- hydroxylated MgO(111) with 13.1 bridging OH per nm², reaction OH* + CF3COOH → O2CCF3* + H2O (surface group's replacement), 0.91 nm² cell: r2SCAN+rVV10 Mg-O bond length of the newly formed bond in the product 2.22 Å